Calculated properties

We ran r2SCAN on HfC on an AlP(110) substrate and found that its interface energy is 1.44 J/m².
When HfGa3 on a ZnO(10-10) substrate is calculated with r2SCAN, the interface energy is -1.03 J/m².
When Hf on 6H-SiC(0001) is calculated with r2SCAN, the interface energy is 0.06 J/m².
We ran r2SCAN on Y on Ga2AsP(001) and found that its interface energy is -3.61 J/m².